DFT results

| crystal | space group | case | theory | formation enthalpy [eV atom⁻¹] | observed |
|---|---|---|---|---|---|
| TlH2SI | Pmma | - | r²SCAN+rVV10 | -0.34 | - |
| copper iodate | P2₁/m | - | r²SCAN+rVV10 | -0.46 | Cu(IO3)2 (monoclinic): formation enthalpy = -411 kJ/mol |
| GaMgBa | Pnma | - | PBE | -0.29 | - |
| Cs4Ag2F11 | P4mm | - | r2SCAN | -2.07 | - |
| Co₂Sr₃Ba₄O₁₀ | Immm | - | r2SCAN | -2.46 | - |
| ScWO4 | Pmc21 | - | r²SCAN+U | -2.83 | - |
| BiCsP₂S₆ | P2₁ | - | r²SCAN+rVV10 | -0.65 | - |
| orthorhombic bismuth(III) selenide | - | - | r²SCAN+rVV10 | -0.36 | Bi2Se3 (tetradymite type, R-3m): formation enthalpy = -140 kJ/mol, or -0.29 eV/atom (273 K) |
| protactinium(V) oxide | I4/m | - | r2SCAN | -3.86 | - |
| Zr2Fe3Si | P63/mmc | - | r2SCAN | -0.46 | - |
| BiPbLiCl₆ | P6̄ | - | r²SCAN+rVV10 | -1.39 | - |
| NdTeBr | Pmmn | - | PBE | -1.63 | - |
| BiAc₂Sb | R3̄m | - | r²SCAN+rVV10 | -1.39 | - |
| LuCs₃Cl₆ | R3̄c | - | HSE06 | -2.32 | - |
| MoNbO₃Br₅ | P1 | spin polarization neglected | vdW-DF3-opt2 | -1.36 | - |
| nickel(II) carbonate | R3̄c | - | B3LYP | -1.50 | formation enthalpy = -664 kJ/mol (298 K) |
| NaScSe2 | P3m1 | - | r2SCAN | -1.77 | - |
| AlPd₃ | Pm3̄m | - | r2SCAN | -0.60 | - |
| OsMnCa₂O₆ | P2₁/c | - | PBE | -2.04 | - |
| RhEu₂H₅ | I4mm | - | r2SCAN | -0.65 | - |
| PtNa₂H₃ | P4/mmm | - | HSE06 | -0.37 | - |
| KCuO2 | Cmcm | - | PBE | -0.96 | - |
| Pb2Bi4Sb2Te11 | R-3m | - | r2SCAN | -0.28 | - |
| CrMnOsAl | F-43m | - | r2SCAN | -0.19 | - |